Simulation summary

Task: estimate the HSE06 on r2SCAN geometries result for a Ga atom (with a share of the trapped electrons; neighbours O at 1.91, 1.92 and 1.96 Å; nearest metal In at 2.80 Å; 1.59 Å from the defect) at an O vacancy with one H 3.3 Å away (charge -1; as H on metal; the missing O was bonded to 2 Ga and 1 Zn; the metals nearest to the vacant site are Ga at 1.6 Å, In at 2.0 Å, Ga at 2.2 Å, Zn at 3.3 Å and In at 3.7 Å) in amorphous phase of In-Ga-Zn-O with 10:1:1 cation stoichiometry (remark: such values missed their lab check; a learned potential made the glass; it may ionize in a larger cell; metals trap two of the electrons, and in HSE06 such forms are almost never as stable as charge +1; includes a lasting rearrangement of the glass).
Answer: gallium-71 quadrupolar coupling C_Q -18.9 MHz and η<sub>Q</sub> 0.81

Task: estimate the LAK on r2SCAN geometries result for a Ga atom (bonded to 4 O; 3.54 Å from the defect) at an O vacancy holding two H (charge +2; as one H on metal and a hydroxyl; the missing O was bonded to 2 In and 2 Ga; nearest metals Ga at 1.9 Å, Ga at 2.4 Å, In at 2.5 Å, In at 3.0 Å and In at 3.4 Å) in amorphous phase of In-Ga-Zn-O with 2:3:1 cation stoichiometry (remark: such values missed their lab check; a learned potential made the glass).
Answer: gallium-71 quadrupolar coupling C_Q -22.0 MHz

Task: estimate the HSE06 on r2SCAN geometries result for a Ga atom (bonded to 4 O at 1.81 to 1.88 Å) (the 3rd highest in coupling of 3 such) in amorphous phase of In-Ga-Zn-O with 1:2:1 cation stoichiometry (defect-free, melt-quenched sample 6) (remark: such values missed their lab check; a learned potential made the glass; the sign means little, as η is near 1).
Answer: gallium-71 quadrupolar coupling C_Q -17.3 MHz

Q: What does HSE06 on r2SCAN geometries give for a Ga atom (bonded to 5 O; 3.01 Å from the defect) at an O vacancy holding two H (charge 0; as two H on metals; the missing O was bonded to 3 Ga; nearest metals Ga at 1.9 Å, Ga at 2.1 Å, Ga at 2.6 Å, Ga at 3.0 Å and Ga at 3.4 Å) in a-Ga-Zn-O (cation ratio Ga:Zn = 5:1) (remark: such values missed their lab check; a learned potential made the glass)?
A: The gallium-71 quadrupolar coupling C_Q is 26.5 MHz.

Task: estimate the DFT (r2SCAN) result for a Ga atom (bonded to 4 O; 3.80 Å from the defect) at an O vacancy (charge 0; the missing O was bonded to 2 Ga; nearest metals Ga at 1.4 Å, Ga at 1.6 Å, Ga at 2.7 Å, Ga at 3.6 Å and Ga at 3.6 Å) in amorphous Ga<sub>2</sub>O<sub>3</sub> (a-Ga<sub>2</sub>O<sub>3</sub>) (remark: such values missed their lab check; a learned potential made the glass).
Answer: gallium-71 quadrupolar coupling C_Q -18.9 MHz and η<sub>Q</sub> 0.54

Q: What does LAK on r2SCAN geometries give for a Ga atom (neighbours O at 1.82, 1.86 and 1.90 Å; H at 1.60 Å; nearest metal In at 2.97 Å; 1.6 Å from the defect) at an O vacancy holding one H (charge -1; as H on metal; the missing O was bonded to 2 In, 1 Ga and 1 Zn; nearest metals Ga at 2.1 Å, In at 2.2 Å, Zn at 2.2 Å, In at 2.4 Å and Zn at 3.2 Å) in amorphous phase of In-Ga-Zn-O with 1:3:2 cation stoichiometry (remark: such values missed their lab check; a learned potential made the glass; it may ionize in a larger cell; metals trap two of the electrons, and in HSE06 such forms are almost never as stable as charge +1)?
A: The gallium-71 quadrupolar coupling C_Q is -17.6 MHz and the η<sub>Q</sub> is 0.58.

Task: estimate the LAK on r2SCAN geometries result for a Ga atom (bonded to 4 O; to 5 O without the defect; 2.42 Å from the defect) at an O vacancy (charge +2; the missing O was bonded to 4 Ga; nearest metals Ga at 2.1 Å, Ga at 2.3 Å, Ga at 2.4 Å, Ga at 2.7 Å and Ga at 3.1 Å) in a-In-Ga-O (cation ratio In:Ga = 1:5) (remark: such values missed their lab check; a learned potential made the glass; includes a lasting rearrangement of the glass).
Answer: gallium-71 quadrupolar coupling C_Q -9.6 MHz

Task: estimate the DFT (r2SCAN) result for a Ga atom (bonded to 4 O at 1.82 to 1.89 Å) (the higher in coupling of 2 such) in a-Ga-Zn-O (cation ratio Ga:Zn = 1:5) (defect-free, melt-quenched sample 7) (remark: such values missed their lab check; a learned potential made the glass).
Answer: gallium-71 quadrupolar coupling C_Q 12.9 MHz and η<sub>Q</sub> 0.79

Task: estimate the DFT (r2SCAN) result for a Ga atom (bonded to 4 O; 3.48 Å from the defect) at an O vacancy (charge 0; the missing O was bonded to 2 Ga and 1 Zn; nearest metals Ga at 1.2 Å, Ga at 1.7 Å, Zn at 2.7 Å, Ga at 3.1 Å and Zn at 3.3 Å) in a-Ga-Zn-O (cation ratio Ga:Zn = 1:1) (remark: such values missed their lab check; a learned potential made the glass).
Answer: gallium-71 quadrupolar coupling C_Q 14.4 MHz and η<sub>Q</sub> 0.43

Q: What does HSE06 on r2SCAN geometries give for a Ga atom (bonded to 4 O; to 5 O without the defect; 2.15 Å from the defect) at interstitial H (charge -1; as a hydroxyl; nearest metals Ga at 2.2 Å, Ga at 2.2 Å, Zn at 2.4 Å, Ga at 2.9 Å and Ga at 3.1 Å) in amorphous Ga-Zn oxide (Ga:Zn = 2:1) (remark: such values missed their lab check; a learned potential made the glass; metals trap two of the electrons)?
A: The gallium-71 quadrupolar coupling C_Q is -10.4 MHz.

Task: estimate the HSE06 on r2SCAN geometries result for a Ga atom (bonded to 5 O; 2.99 Å from the defect) at interstitial H (charge -1; as H on metal; nearest metals In at 1.8 Å, In at 1.9 Å, Ga at 2.9 Å, Ga at 3.0 Å and Ga at 3.1 Å) in amorphous phase of In-Ga-Zn-O with 3:2:1 cation stoichiometry (remark: such values missed their lab check; a learned potential made the glass; usually not the lowest form at this charge; includes a lasting rearrangement of the glass).
Answer: gallium-71 quadrupolar coupling C_Q -23.5 MHz

Task: estimate the LAK on r2SCAN geometries result for a Ga atom (bonded to 6 O; 3.47 Å from the defect) at interstitial H (charge +1; as a hydroxyl; nearest metals Ga at 2.3 Å, In at 2.8 Å, Ga at 3.0 Å, Zn at 3.1 Å and Ga at 3.2 Å) in amorphous In-Ga-Zn oxide (In:Ga:Zn = 1:4:1) (remark: such values missed their lab check; a learned potential made the glass; includes a lasting rearrangement of the glass; the sign means little, as η is near 1).
Answer: gallium-71 quadrupolar coupling C_Q -17.9 MHz

Task: estimate the DFT (r2SCAN) result for a Ga atom (with a share of the trapped electrons; neighbours O at 1.82, 1.99, 2.01 and 2.09 Å; nearest metal Ga at 2.40 Å; 2.59 Å from the defect) at interstitial H (charge -1; as a hydroxyl; nearest metals Ga at 2.6 Å, In at 2.6 Å, In at 2.6 Å, Ga at 3.1 Å and In at 3.2 Å) in a-In-Ga-O (cation ratio In:Ga = 1:1) (remark: such values missed their lab check; a learned potential made the glass; it may ionize in a larger cell; metals trap two of the electrons, and in HSE06 such forms are almost never as stable as charge +1; includes a lasting rearrangement of the glass).
Answer: gallium-71 quadrupolar coupling C_Q -22.8 MHz and η<sub>Q</sub> 0.34

Q: What does HSE06 on r2SCAN geometries give for a Ga atom (bonded to 4 O; 3.95 Å from the defect) at an O vacancy (charge 0; the missing O was bonded to 2 In and 2 Ga; nearest metals Ga at 1.5 Å, In at 1.8 Å, In at 2.2 Å, Ga at 2.5 Å and Ga at 3.7 Å) in amorphous In-Ga oxide (In:Ga = 1:2) (remark: such values missed their lab check; a learned potential made the glass; the sign means little, as η is near 1)?
A: The gallium-71 quadrupolar coupling C_Q is -25.0 MHz.

Task: estimate the HSE06 on r2SCAN geometries result for a Ga atom (bonded to 5 O at 1.88 to 2.02 Å) in a-Ga-Zn-O (cation ratio Ga:Zn = 1:2) (defect-free, melt-quenched sample 6) (remark: such values missed their lab check; a learned potential made the glass).
Answer: gallium-71 quadrupolar coupling C_Q 22.8 MHz

Q: What does HSE06 on r2SCAN geometries give for a Ga atom (bonded to 4 O; 3.21 Å from the defect) at an O vacancy holding one H (charge -1; as H on metal; the missing O was bonded to 1 In, 1 Ga and 2 Zn; nearest metals Ga at 1.7 Å, Zn at 1.9 Å, Zn at 1.9 Å, In at 2.6 Å and Ga at 3.2 Å) in amorphous In-Ga-Zn oxide (In:Ga:Zn = 4:2:3) (remark: such values missed their lab check; a learned potential made the glass; metals trap two of the electrons, and in HSE06 such forms are almost never as stable as charge +1; the sign means little, as η is near 1)?
A: The gallium-71 quadrupolar coupling C_Q is 17.9 MHz.

Task: estimate the HSE06 on r2SCAN geometries result for a Ga atom (bonded to 5 O; 3.38 Å from the defect) at an O vacancy holding one H (charge +1; as H on metal; the missing O was bonded to 2 In and 2 Ga; nearest metals Ga at 1.8 Å, In at 2.2 Å, Ga at 2.3 Å, In at 2.4 Å and Ga at 3.4 Å) in a-In-Ga-O (cation ratio In:Ga = 2:1) (remark: such values missed their lab check; a learned potential made the glass; the structure isn't a minimum in HSE06).
Answer: gallium-71 quadrupolar coupling C_Q 8.6 MHz

Q: What does HSE06 on r2SCAN geometries give for a Ga atom (bonded to 4 O; 2.96 Å from the defect) at an O vacancy holding one H (charge -1; as H on metal; the missing O was bonded to 1 In and 3 Zn; nearest metals In at 1.6 Å, Zn at 2.0 Å, Zn at 2.0 Å, Zn at 2.2 Å and Zn at 3.1 Å) in amorphous phase of In-Ga-Zn-O with 2:1:3 cation stoichiometry (remark: such values missed their lab check; a learned potential made the glass; it may ionize in a larger cell; metals trap two of the electrons, and in HSE06 such forms are almost never as stable as charge +1)?
A: The gallium-71 quadrupolar coupling C_Q is -16.3 MHz.